Crystal; Symmetry; System; Theory; Result
NiAu4Cu5(110) surface; P4/mmm, No. 123; 7.9 Å thick; PBEsol; work function 5.02 eV
Cd2HgS3; P3m1, No. 156; -; PBEsol; "calculated maximum gap around the Fermi energy 0.325 eV; calculated HOMO-LUMO energy gap ΔEHL 0.325 eV"